| compound | system | method | remark | initial-state O 1s core-level binding energy shift relative to the O average in the defect-free film [eV] | change in the atom's initial-state O 1s binding energy on introducing the defect [eV] |
|---|---|---|---|---|---|
| amorphous InGaZnO4 | O atom (bonded to 2 Ga and 1 Zn; 2.80 Å from the defect) at an O vacancy holding one H (charge -1; as H on metal; the missing O was bonded to 1 Ga and 2 Zn; nearest metals Ga at 1.8 Å, Zn at 2.1 Å, In at 2.5 Å, Zn at 3.0 Å and Zn at 3.4 Å) | r2SCAN | not checked against measurements; a learned potential made the glass; metals trap two of the electrons, and in HSE06 such forms are almost never as stable as charge +1; includes a lasting rearrangement of the glass; without the cell's charged background, about 0.2 eV higher per unit of positive charge; with the core hole its sign may differ | -0.13 | -0.50 |